Computed values

compound, space group, method, result
Sr2CaGa2Ge2, No. 71, r2SCAN, reflectance (450 nm) 49 %; reflectance (550 nm) 44 %; reflectance (633 nm) 41 %; reflectance (650 nm) 40 %
Cs4RbU3O12, No. 229, r2SCAN, mean Bader charge (Cs) 0.86 e; mean Bader charge (Rb) 0.87 e; mean Bader charge (U) 2.98 e; mean Bader charge (O) -1.10 e
BaCoP, Cmce, r2SCAN, formation energy -0.8 eV/atom
Fr3Pb4F12, No. 229, r2SCAN, formation energy -2.6 eV/atom